Computed values

RbNaS (P-6m2, #187); r²SCAN (remark: doubtful); hole effective mass (harmonic mean over directions) 0.959 m0
Mg2NiN2 (C2/m, #12); r²SCAN+rVV10; density of electronic states g(E) within roughly 0.2 eV on either side of the Fermi level 0.146 states/eV per atom